Calculated properties

Task: estimate the DFT-PBEsol result for CsRb3C4O4 (Amm2) (remark: doubtful: the cell and its end members may not have kept one structure).
Answer: alloy formation enthalpy from the I4/mmm parent compounds CsCO and RbCO 6.369 meV atom⁻¹

Task: estimate the MACE-MPA-0 (machine-learned potential) result for CsRbC2O2 (Cmcm) (remark: doubtful: the cell and its end members may not have kept one structure).
Answer: alloy formation enthalpy from the I4/mmm parent compounds CsCO and RbCO 8.026 meV atom⁻¹

Q: What does hybrid DFT (HSE06) give for Cs3RbC4O4 (Amm2) (remark: doubtful: the cell and its end members may not have kept one structure)?
A: The alloy formation enthalpy from the I4/mmm parent compounds CsCO and RbCO is 4.995 meV atom⁻¹.